First-principles data

According to GGA-PBEsol, monoclinic scandium orthoaluminate (ScAlO3) in P2_1/m (biaxially strained by -1.5% in the (100) plane) (remark: without LO-TO splitting) has a maximum zone-center phonon frequency (no LO-TO splitting) of 804 cm^-1.
According to r²SCAN, Cu2ZnSnS4 in P-42m (-3.6% biaxial strain in the (001) plane, other dimensions held) has an elastic strain energy of 29.53 meV atom⁻¹ and a direction-averaged in-plane stress σip (positive for tension) of -7.233 GPa.
At the PET-OMAD-S (machine-learned potential) level, zincblende gallium(III) antimonide (sheared by +1.2% between the [001] and [110] axes) shows an elastic strain energy of 0.446 meV atom⁻¹ and a shearing stress (τ) of 0.419 GPa.
According to GGA-PBEsol, triclinic Ge3C5 in P1 has a lowest zone-center optical phonon frequency (negative if imaginary) of 96.55 cm^-1.
At the r²SCAN level, tetragonal ordered RbSrAs0.5Sb0.5 in P4mm shows a lowest zone-center optical phonon frequency (negative if imaginary) of 26.57 cm^-1.
At the HSE level, KTlPdCl3Br in Pm shows an ω_max(Γ) of the simulation cell of 323.3 cm^-1 and an energy relative to the composition-weighted average of Tl2PdCl3Br and K2PdCl3Br in their Amm2 forms of 0.682 meV atom⁻¹.
According to PET-OMAD-S (machine-learned potential), CaMgBi in I4/mmm has a C44 of 16.94 GPa, a Poisson's ratio (Voigt–Reuss–Hill average) of 0.257, a polycrystalline longitudinal sound velocity of 3.526 km/s, a vt (polycrystal) of 2.017 km/s and a Debye temperature from elastic constants of 220.8 K.
At the GGA-PBEsol level, rhombohedral AuGaS2 in R-3m shows a mh* (harmonic average over directions) of 0.532 m_e, a Hill shear modulus of 23.34 GPa, a VRH-averaged elastic modulus E of 63.84 GPa, a C11 of 99.48 GPa and a C12 of 39.79 GPa.
At the r²SCAN level, cubic LaAg2Al in Fm-3m shows a mass per unit volume of 7.165 g/cm3, an average nearest-neighbor distance of 3.062 Å, a cell parameter a of 7.073 Å and an average distance from the La site to its 8 nearest neighbors of 3.062 Å.
According to optPBE-vdW, monoclinic Cu2CdGeTe2Se2 in C2 has a formation energy of -0.2 eV per atom.
According to HSE, monoclinic ordered Cd0.75Zn0.25Se0.75Te0.25 in Cm (under uniaxial strain of +1.5% in the [100] direction, other dimensions fixed) has an average nearest-neighbor distance of 2.611 Å, a shortest center-to-vertex distance in the Te coordination polyhedron of 2.659 Å and a longest Te–X distance (X = first-shell neighbor) of 2.825 Å.
According to r²SCAN, orthorhombic V2Ag3Au5 in Amm2 has a formation energy of 0.0 eV per atom.
At the PET-OMat-S (machine-learned potential) level, rhombohedral ZnIn4As4S in R3m (keeping the ZnIn4P4S lattice) (remark: without LO-TO splitting) shows a maximum zone-center phonon frequency (no LO-TO splitting) of 318 cm^-1.
At the HSE12 level, CaZnSn in F-43m shows a lowest zone-center optical phonon frequency (negative if imaginary) of 153.2 cm^-1.
According to PET-OMAD-S (machine-learned potential), Rb2ScInBr6 in R-3 has a volume per atom of 35 Å^3/atom.
At the MACE-MPA-0 (machine-learned potential) level, In2Al4N3As3 in P3m1 (on the lattice of In2Al4N3P3) shows a lowest zone-center optical phonon frequency (negative if imaginary) of 39.85 cm^-1.
At the r2SCANh level, LaY2C3O9F3 in Amm2 (remark: doubtful: it includes the strain energy of another functional's geometry) shows an energy relative to the composition-weighted average of LaCO3F and YCO3F in their P-62m forms of 8.659 meV atom⁻¹.
At the HSE level, tetragonal Ba2Sc2O5 in P4/mmm shows a calculated Eg^dir of 2.986 eV.
At the HSE level, cubic Rb2LiLuF6 in Fm-3m (keeping the Rb2LiScF6 lattice) shows an average nearest-neighbor distance of 2.252 Å and an average distance from the Lu site to its 6 nearest neighbors of 2.129 Å.
At the GGA-PBEsol level, tetragonal ordered Rb0.5K0.5LiSe in P4mm shows a formation energy of -1.2 eV per atom.
At the vdW-DF3-opt1 level, C in R-3m (+3.6% shear strain between [1-100] and [0001]) (remark: doubtful) shows a lowest zone-center optical phonon frequency (negative if imaginary) of 30.52 cm^-1.
According to GGA-PBEsol, trigonal CaHgZnS3 in P3m1 (remark: without LO-TO splitting) has a maximum zone-center phonon frequency (no LO-TO splitting) of 335 cm^-1.
According to r²SCAN, monoclinic ordered BePbP1.5Sb0.5 in C2 (keeping the Be2Sn2P3Sb lattice) (remark: without LO-TO splitting) has a maximum zone-center phonon frequency (no LO-TO splitting) of 606 cm^-1.
According to GGA-PBEsol, tetragonal In3P2Sb in I-4m2 has a formation energy of -0.1 eV per atom.